At the DFT-HSE06 level, a C vacancy in Mg2C3 (dimagnesium tricarbide) (space group #12) (site 2a at 0 0 0) (remark: further charges may be stable) shows a (+2/+1) level relative to the valence band maximum of 1.39 eV, a (+2/+1) level's depth below the conduction band minimum of 0.91 eV, a (+1/0) level relative to the valence band maximum of 1.43 eV, a (+1/0) level's depth below the conduction band minimum of 0.87 eV, a (0/-1) level relative to the valence band maximum of 1.81 eV and a (0/-1) level's depth below the conduction band minimum of 0.49 eV.
According to DFT-HSE06, an Al-on-Ga substitution complexed with an interstitial F atom in InGaZnO4 (indium gallium zinc oxide) (space group #10) (an ordered alloy) (remark: Al_Ga–F_i can rearrange into a lower defect; F_i can rearrange into a lower defect) has a binding energy Eb for (Al_Ga-F_i)⁺² formed from Al_Ga⁰ + F_i⁺² (> 0 is attractive) of 0.22 eV, a binding energy Eb for (Al_Ga-F_i)⁰ formed from Al_Ga⁰ + F_i⁰ (> 0 is attractive) of 0.22 eV and a binding energy Eb for (Al_Ga-F_i)⁻¹ formed from Al_Ga⁰ + F_i⁻¹ (> 0 is attractive) of 0.15 eV.